Simulation summary

r2SCAN meta-GGA run on Pt4Sn12Bi [Im-3] finished: reflectance (450 nm) = 65 %, reflectance (550 nm) = 63 %, reflectance (633 nm) = 65 %, reflectance (650 nm) = 66 %
r2SCAN meta-GGA run on LaPd2B2C [I4/mmm] finished: reflectance (450 nm) = 39 %, reflectance (550 nm) = 40 %, reflectance (633 nm) = 35 %, reflectance (650 nm) = 34 %